Zn-substituted polar orthorhombic Hf0.5Zr0.5O2 with Zn on 3.12% of cation sites and 1.56% of the O sites vacant to compensate it, clamped to the polar phase's (111) plane at -2% biaxial strain, in its own lowest orientation, one quasi-random Zr16Hf15ZnO63 cell; DFT-LDA (remark: not checked against measurements); energy relative to the polar Pca21 film 0.0 meV per formula unit
Sc-substituted polar orthorhombic HfO2 with Sc on 6.25% of cation sites and 1.56% of the O sites vacant to compensate it, clamped to the polar phase's (111) plane at +2% biaxial strain, in its own lowest orientation, one quasi-random Hf30Sc2O63 cell; HSE06 on r²SCAN+rVV10 geometries (remark: not checked against measurements); energy relative to the polar Pca21 film 0.0 meV per formula unit